Simulation summary

Q: What does DFT-HSE06 give for the yttrium–titanium complex (Y(Hf)–Ti(Hf)) in hafnia (Pca2_1) (remark: the host may rearrange around Ti_Hf–Y_Hf(+1))?
A: The binding energy (positive if they attract) (Ti_Hf(+1) + Y_Hf(0) → Ti_Hf–Y_Hf(+1)) is 0.38 eV.